AuLuSi in F-43m | DFT-r2SCAN | density: 10.50 g/cm³ | energy above competing phases: 107 meV/atom | cohesive energy: 4.86 eV/atom
Cd$_2$GeSiAs$_4$ in I-4 | r2SCAN+rVV10 | density: 5.34 g/cm³ | energy above competing phases: 0 meV/atom | cohesive energy: 3.13 eV/atom